Simulation summary

Calculations on F diffusion along the Σ7 (321)[-111] symmetric tilt grain boundary in bcc Mo with DFT (PBEsol) (remark: the same calculation in r2SCAN missed its lab check) yield a relative stability of substitutional F (energy above the lowest-energy F state there) of 0.88 eV and an excess energy of F on an interstitial site over the most favorable F configuration there of 0.00 eV.